crystal	space group	functional	remark	E_f [eV atom⁻¹]
BiSbO2Br2	Imma	SevenNet-l3i5+D3(BJ) (machine-learned potential)	-	-1.28
In5AlAs2Sb4	Pm, #6	DFT (PBEsol)	doubtful: it includes the strain energy of another functional's geometry	-0.11
Al6As4SbP	Cm	r2SCAN meta-GGA	doubtful: it includes the strain energy of another functional's geometry	-0.56
Fe2PtPdNi8	Pm	DFT (PBE)	-	-0.06